r2SCAN+rVV10 run on Ag2HgGeSe4 (space group #121) finished: density = 6.40 g/cm³, energy above competing phases = 23 meV/atom, cohesive energy = 2.96 eV/atom